DFT results

When Sr2Ca2MgCdP4 (space group Cm) is calculated with PET-OMat-S (machine-learned potential), the volume is 25.3 Å³/atom.

We ran r2SCAN on Ba2Zn4In3Sn (space group P-4m2) and found that its density of states within about 0.4 eV of the Fermi level is 0.391 states/eV per atom.

We ran r2SCAN on a (110) slab of TiSnS3Se (space group Imm2) (15.1 Å slab) and found that its electron affinity is 5.53 eV.

We ran HISS on As substituting for N (site 4 of 6) in SrMoN3 (space group P1) (1 in 18) and found that its theoretical widest gap near the Fermi level is 1.583 eV and its theoretical gap between filled and empty levels is 1.583 eV.

When a (100) slab of CaInClBr2 (space group Cmcm) (8.5 Å slab) is calculated with LDA, the theoretical band gap is 2.69 eV.

We ran LDA on Ti2AlC (space group R-3m) and found that its density of states within about 0.4 eV of the Fermi level is 0.453 states/eV per atom.

When BaMnAs2O8 (space group C2/m) is calculated with PBEsol+U (remark: not the ground state), the net moment is 0.25 μB/atom.

We ran MACE-MPA-0+D3(BJ) (machine-learned potential) on ScI3 (space group R-3) and found that its volume is 37.0 Å³/atom.

We ran PET-MAD-S 1.6 (machine-learned potential) on neutral antisite ruthenium on the tantalum sublattice in TaRu5 (space group C2/c) (36-atom supercell, Ru-rich conditions) and found that its defect formation energy is 0.44 eV.

When O substituting for N (site 6 of 7) in HfTi3Cr3N7 (space group I4mm) (14.3% O) is calculated with HSEsol (remark: not the ground state), the net spin moment of the cell is 9.024 μB and the largest spin moment on one atom is 3.140 μB.

When a substitutional tantalum impurity at the hafnium site (site 2 of 2) in Hf3Pd4Bi2Sb2 (space group Fmm2) (site fraction 1/9) is calculated with PBEsol, the substitution energy is 2.17 eV.

We ran PBEsol on a (100) slab of SrCaCr2O8 (space group I-4m2) (11.1 Å slab) and found that its ionization energy is 7.28 eV.

We ran r2SCAN on a neutral Ti vacancy (next to 2 Sn and 10 Ti) in Ti8Sn (space group I4/mmm) (27-atom cell) and found that its density of states within about 0.4 eV of the Fermi level is 1.170 states/eV per atom.

When a (110) slab of Ta5Mn4Rh (space group P4/mmm) (8.5 Å slab) is calculated with PBEsol, the surface energy is 2.91 J/m2.

We ran PBEsol on Fe4OF7 (space group Imm2) and found that its lattice constant a is 5.760 Å, its lattice constant b is 6.998 Å and its lattice constant c is 6.799 Å.

When a substitutional antimony impurity at the aluminum site in Rh2O3(II)-type Al2O3 (site fraction 1/16) is calculated with LDA (remark: doubtful: it includes the strain energy of another functional's geometry), the substitution energy is 7.19 eV.

We ran BLYP on a (100) slab of V-phase Sc2AlSi2 (16.4 Å slab) (remark: doubtful: it includes the strain energy of another functional's geometry) and found that its surface energy is 1.07 J/m2.

When a substitutional palladium impurity at the nickel site in O1-NiO2 (site fraction 1/18) is calculated with r2SCAN+D3(BJ) (remark: doubtful), the substitution energy is 1.70 eV.

We ran HSE06 on Rb2CuAuI2Br4 (space group Fmmm) (remark: doubtful: the cell and its end members may not have kept one structure) and found that its energy of mixing from Rb2CuAuI6 and Rb2CuAuBr6 in the I4/mmm structure is -4.866 meV/atom.

We ran optPBE-vdW on neutral antisite germanium on the carbon sublattice in SnSi4C2Ge3 (space group Cm) (30-atom supercell) and found that its density of states within about 0.4 eV of the Fermi level is 0.146 states/eV per atom.

We ran r2SCAN on a neutral H interstitial in MgIrZn2O6 (space group R3) (40-atom cell) and found that its largest shift of a host atom is 1.010 Å.

We ran r2SCAN on a substitutional bismuth impurity at the aluminum site in Pt3Al (space group P4/mbm) (site fraction 1/8) and found that its density of states within about 0.4 eV of the Fermi level is 0.485 states/eV per atom.

We ran r2SCAN+D3(BJ)+SOC on a neutral hydrogen interstitial defect in W2TiMoS8 (space group P3m1) (48-atom cell, chemical potentials of the pure elements) (remark: doubtful: it includes the strain energy of another functional's geometry) and found that its defect formation energy is 0.12 eV.

We ran r2SCAN on ordered In0.5Al0.5Se (space group P-1) and found that its energy of formation is -0.79 eV/atom.